Calculated properties

LDA gives monoclinic C$_2$H$_6$S$_6$ (space group P2$_1$/c) (remark: doubtful: it includes the strain energy of another functional's geometry) a formation enthalpy of -0.03 eV/atom.
PET-OMat-S (machine-learned potential) gives Al5PtCo2 (space group I4/mmm) a formation enthalpy of -0.55 eV/atom.
PBEsol predicts that cubic Ag1 Sn1 Zr6 (space group Pm$\bar{3}$) has a formation enthalpy of -0.27 eV/atom.
PBEsol gives tetragonal Cu1 Fe4 V4 Zn3 (space group I4mm) a formation enthalpy of -0.14 eV/atom.
SevenNet-l3i5 (machine-learned potential) gives monoclinic As1 Au1 O2 (space group C2/m) a formation enthalpy of -0.62 eV/atom.
RPA@r2SCAN predicts that rhombohedral Co3 Cu1 Nb2 (space group R$\bar{3}$m) has a formation enthalpy of -0.02 eV/atom.
SG4 predicts that YPdAu4 (space group R3m) has a formation enthalpy of -0.53 eV/atom.
r²SCAN predicts that tetragonal B1 Cu3 S4 (space group I$\bar{4}$2m) has a formation enthalpy of -0.42 eV/atom.
LDA gives tetragonal Hg1 Li8 (space group I4/mmm) (remark: doubtful: it includes the strain energy of another functional's geometry) a formation enthalpy of -0.16 eV/atom.
MACE-MPA-0 (machine-learned potential) gives Hf4AuCdC2 (space group P-6m2) a formation enthalpy of -0.69 eV/atom.
OFR2 gives tetragonal Au3 Hf2 Rh1 (space group P4mm) a formation enthalpy of -0.71 eV/atom.
LAK predicts that cubic caesium hexafluorohafnate (space group Fm$\bar{3}$m) (remark: doubtful: it includes the strain energy of another functional's geometry) has a formation enthalpy of -3.80 eV/atom.